First-principles data

1. S-for-anion substituted P42/nmc HfO2, 3.12% of the anion sites, stress-free, Hf32O62S2 cell: r2SCAN+rVV10 (remark: the tetragonal cell is distorted, and is tetragonal only on average) mass per unit volume 10.344 g/cm3, effective polar vibrational mode frequency 254 cm-1
2. sapphire (Al2O3), Ca_Al–Y_Al, charge 0, spin 1/2, about C1 symmetry, nucleus: Al with 6 O at 1.81 to 1.98 Å, 1.96 Å from the atom with the most spin: HSE06 hybrid DFT (remark: the sign means little, as η is near 1) ²⁷Al CQ 3.61 MHz, EFG asymmetry parameter η 0.98
3. amorphous In-Ga-Zn oxide (In:Ga:Zn = 1:3:6), O atom (bonded to 1 Ga and 2 Zn at 1.81 to 1.94 Å), defect-free, quenched sample 6: HSE06 on r2SCAN geometries (remark: such values missed their lab check; a learned potential made the glass) ¹⁷O quadrupole coupling C_Q (eQV_zz/h) 4.22 MHz
4. O vacancy with added F near the interface of SiO2 on Si0.75Ge0.25(110) strained to Si, 0.3 Å into the amorphous SiO2 from interface 1: HISS (remark: one site in one model; the same calculation in HSE06 missed its lab check) ε(+1/-1) − E_VBM, Si0.75Ge0.25 0.95 eV
5. Ni3Sn4 (C2/m): LAK (remark: not checked against measurements) ρλ product (constant mean free path), xx, along a 21.7 ×10⁻¹⁶ Ω m², ρyy λ along b in the constant-mean-free-path approximation 10.5 ×10⁻¹⁶ Ω m², zz component of resistivity times mean free path, constant-mean-free-path approximation 17.0 ×10⁻¹⁶ Ω m², ρλ product (constant mean free path), xz 4.75 ×10⁻¹⁶ Ω m², ρλ averaged over directions at constant λ 14.5 ×10⁻¹⁶ Ω m²
6. 2H-AlN, O_N–Ti_Al, charge -1, C1 symmetry, atom: the defect's O, with 3 Al and 1 Ti as neighbours: PBEsol at r2SCAN's lattice Einstein wavenumber ν̃_E in the stiffest direction with the remaining atoms held fixed 596 cm-1
7. CH3F adsorbed on a Si-terminated ZrSi2(021) slab (axes c < a < b): RPBE//rev-vdW-DF2 (remark: the same calculation in rev-vdW-DF2 missed its lab check) adsorption energy E_ads (negative = bound) 0.13 eV, E_form (ref. CH4(g), HF(g), H2(g)) 1.33 eV
8. the reaction TaCp2(NH)* → TaCp2N* + H* on N-terminated ε-TaN(10-11): harmonic transition-state theory on optB88-vdW//rev-vdW-DF2 (remark: the same calculation in rev-vdW-DF2 missed its lab check on barriers; an adsorbate's ring lies on the surface, and has nearly left its metal) common logarithm of the rate constant of the back reaction in s⁻¹ per site, at 300 °C and unit coverages -6.5
9. In-Ga-Zn oxide (amorphous, 2:3:1 metal atomic ratio), O atom (bonded to 3 In and 1 Zn; 3.23 Å from the defect) at an O vacancy (charge +2; the missing O was bonded to 1 In and 2 Ga; nearest metals Ga at 1.9 Å, In at 2.0 Å, Ga at 2.2 Å, In at 2.9 Å and Ga at 3.6 Å): r2SCAN meta-GGA (remark: such values missed their lab check; a learned potential made the glass; includes a lasting rearrangement of the glass; the sign means little, as η is near 1) ¹⁷O quadrupole coupling C_Q (eQV_zz/h) 1.50 MHz, EFG asymmetry parameter η 0.92
10. In-Ga-Zn oxide (amorphous, 5:1:6 metal atomic ratio), O atom (of a hydroxyl; neighbours In at 2.18 Å (which has 5 O), In at 2.26 Å (6 O), In at 2.26 Å (6 O); H at 1.032 Å; 1.03 Å from the defect) at interstitial H (charge +1; as a hydroxyl; nearest metals In at 2.4 Å, Zn at 2.5 Å, In at 2.6 Å, In at 2.7 Å and In at 3.0 Å): r2SCAN with half a core hole (remark: such values missed their lab check; a learned potential made the glass) O K-edge absorption onset shift relative to the same atom without the defect 1.35 eV, O K-edge absorption centroid shift relative to the same atom without the defect 1.48 eV
11. CH3I/Pt(111) adsorption system: detailed balance with unit sticking on RPBE//rev-vdW-DF2 (remark: the same calculation in rev-vdW-DF2 missed its lab check on binding energies) log10(kd/s⁻¹) for desorption at 200 °C 13.3, log10(kd/s⁻¹) for desorption at 300 °C 13.6, log10(kd/s⁻¹) for desorption at 400 °C 13.7
12. amorphous CaMgSi2O6 network, one triplet O2 molecule, at one cell's bottleneck, in a ring of 2 Ca, 1 Mg, 3 Si and 6 O atoms, centred 1.74 Å from the nearest atom of the undisturbed glass, closest contact O to O 2.30 Å, at the transition state: r2SCAN+rVV10 (remark: a learned potential made the glass; bonds of the glass change; the search can miss sites where the gas takes an electron or reacts; a lower path may be missing) net Bader charge on the molecule -0.24 e, guest-to-free-molecule spin moment ratio 0.88, separation of the bonded atoms in the molecule 1.244 Å, displacement of the most displaced atom of the amorphous host 1.33 Å, glass strain energy 2.02 eV